{"compound": "Ga4InP4Sb", "space_group": "Imm2", "system": "+2% biaxial strain parallel to (001)", "method": "HSE06 hybrid DFT", "calculated Eg [eV]": 0.9}
{"compound": "Cs2MgS4Sn", "space_group": "I-42m", "method": "r2SCAN meta-GGA", "calculated Eg [eV]": 2.9}